Simulation summary

Q: What does RPBE//rev-vdW-DF2 give for the decomposition of surface-bound CHC to surface-bound C2 and hydrogen adatom on Ir(111)?
A: The activation energy from the adsorbed reactant is 1.52 eV.

Q: What does r2SCAN+rVV10 + transition-state theory with a kT/h prefactor give for host Hf-O bond close to the interface of an amorphous HfO2 film on amorphous In2O3 (2.0 Å into the amorphous HfO2 from interface 1, total charge 0, reaction: Hf-O + H2 → Hf-H + H-O) (remark: one path at one site in one model; an end point may not be fully relaxed; not checked against measurements)?
A: The log10 of the ZPE-corrected forward rate constant in s⁻¹ at 125 °C is -5.1 and the log10 of the ZPE-corrected forward rate constant in s⁻¹ at 400 °C is 2.5.

Task: estimate the r2SCAN meta-GGA result for an O atom (bonded to 2 Ga and 2 Zn; 2.69 Å from the defect) at interstitial H (charge -1; as H on metal; nearest metals Ga at 1.6 Å, In at 2.5 Å, In at 2.8 Å, In at 3.1 Å and Ga at 3.2 Å) in amorphous InGaZnO4 (remark: such values missed their lab check; a learned potential made the glass; usually not the lowest form at this charge).
Answer: ¹⁷O C_Q 4.00 MHz and ηQ 0.47

Q: What does r2SCAN-D4//ωB97X-D3(BJ) give for gaseous Se(SiMe3)2 (name: bis(trimethylsilyl)selenium) (remark: not checked against measurements)?
A: The VIE is 8.06 eV and the adiabatic ionization energy (AIE) is 7.75 eV.

Task: estimate the HSE06-D3//r2SCAN+rVV10 result for OH on rutile SnO2(110) with a fluorinated surface of 4.7 terminal and 4.7 bridging F per nm² (coverage 0.78 per nm², intact) (remark: not checked against measurements; depends on the slab's thickness).
Answer: adsorption energy (negative if bound) -0.42 eV

Task: estimate the rev-vdW-DF2 result for SiH2CH2CHCH2* dissociation to SiHCH2CHCH2* + H* on Ni-terminated δ-Ni2Si(100) (cell axes ordered b < a < c) (remark: this method missed its lab check; the top lies below the separated reactants or products).
Answer: activation energy from the adsorbed reactant 0.40 eV

Q: What does transition-state theory on ωB97M-V//r2SCAN+rVV10 give for tricarbonyl(trimethylenemethane)ruthenium adsorbed on a full inhibitor layer of butylphosphonic acid (bound by BuPO3H2 + OH* → PC4H10O3* + H2O; 4.5 per nm²), less one molecule per cell, on hydroxylated m-ZrO2(-111) with 4.5 × 10¹⁴ bridging OH/cm² (1.33 nm² cell, gas at 10 Pa) (remark: not checked against measurements; the reference layer relaxed to a lower form; with estimated vibrations)?
A: The lg θeq for molecular adsorption at 250 °C, with no reactions considered is -8.1.

Q: What does PBE0-D3(BJ) give for gaseous NbOCl3?
A: The molecular dipole is 1.05 D, the HOMO energy level is -9.84 eV, the theoretical HOMO–LUMO gap is 6.52 eV, the ZPVE is 18.8 kJ mol⁻¹, the S°(298 K) is 355 J/(mol K) and the harmonic wavenumber of the strongest infrared band is 450 cm^-1.

Q: What does a mean-field microkinetic model on optB88-vdW//rev-vdW-DF2 (worse than guessing on published processes) give for thermal ALD of WSi2 on Si-terminated tetragonal WSi2(112) from W(C6H6)2, then SiH2Cl2 (doses: 10 Pa for 2 s then 100 Pa for 10 s, with 5 s purges) (remark: this model missed its lab check; the model has no sink for the precursor's carbon, so any that stays limits growth; some by-products' volatility is assumed; saturation is unsure, as dense layers rebuild the surface; no growth of WSi2, with solid WC favoured; that may be false, as this functional puts deposition too far uphill)?
A: The net Si gain per ALD cycle at a substrate temperature of 300 °C is 0.00 atoms/nm² and the net W gain per ALD cycle at a substrate temperature of 300 °C is 0.00 atoms/nm².

Task: estimate the transition-state theory on optB88-vdW//r2SCAN+rVV10 result for the reaction HfCp(OMe)3 → Hf(C5H5)(OMe)2* + OMe* (HfCp(OMe)3 = (cyclopentadienyl)trimethoxohafnium) at a full inhibitor layer of acetic acid (bound by AcOH → C2H3O2* + ½ H2; 7.6 per nm²), less one molecule per cell, on Ru(0001) (clean surface) (1.57 nm² cell, gas at 10 Pa) (remark: not checked against measurements; an unconfirmed saddle; the inhibitors move aside, over an unknown barrier; with estimated vibrations).
Answer: decadic logarithm of the rate coefficient in s⁻¹ for reaction out of the adsorbed state at 250 °C -10.1

Task: estimate the r2SCAN meta-GGA result for oxygen vacancy near the HfSiO4/Si(001) interface (0.4 Å into the amorphous HfSiO4 from interface 1, the upper (001) face of Si against HfSiO4, total charge +1, reaction: H in the O vacancy → the vacancy + H on a nearby anion) (remark: one path at one site in one model; the products have a lower arrangement; not checked against measurements).
Answer: reverse reaction barrier 0.34 eV and energy change of the reaction (products minus reactants) 1.56 eV

Q: What does CCSD(T)//ωB97X-D3(BJ) give for the gas-phase dissociative ionization e⁻ + Si(NH2)(NMe2) → Si(NH2)⁺ + NMe2 + 2 e⁻ (remark: not checked against measurements)?
A: The minimum energy thermochemically required for the reaction at 0 K is 10.61 eV.